r2SCAN predicts that an interstitial Cr atom in HZO [P2$_{1}$] (ordered alloy) (remark: a lower state may be missing) has a local magnetic moment on the Cr atom in charge state +5, within its PAW sphere of 1.03 Bohr magnetons, a local magnetic moment on the Cr atom in charge state +4, within its PAW sphere of 1.75 Bohr magnetons, a local magnetic moment on the Cr atom in charge state +3, within its PAW sphere of 2.46 Bohr magnetons, a local magnetic moment on the Cr atom in charge state +2, within its PAW sphere of 1.77 Bohr magnetons and a local magnetic moment on the Cr atom in charge state -1, within its PAW sphere of 0.95 Bohr magnetons.
r2SCAN predicts that Cr at the Ta position in Aurivillius-phase strontium bismuth tantalate [Cmc2$_{1}$] has a local magnetic moment on the Cr atom in charge state -2, within its PAW sphere of 2.58 Bohr magnetons.